{"compound": "amorphous InGaZnO4 of low density (5.53 g/cm³)", "system": "In atom (with a share of the trapped electrons; neighbours O at 2.11, 2.25 and 2.32 Å; nearest metal Ga at 3.12 Å; 3.23 Å from the defect) at interstitial H (charge -1; as a hydroxyl; nearest metals Ga at 2.3 Å, Ga at 2.4 Å, Ga at 3.0 Å, Ga at 3.0 Å and Ga at 3.1 Å)", "method": "r2SCAN", "remark": "a learned potential made the glass; metals trap two of the electrons, and in HSE06 such forms are almost never as stable as charge +1; includes a lasting rearrangement of the glass", "increase in s-electron count within the atomic sphere relative to the same atom without the defect": 0.21}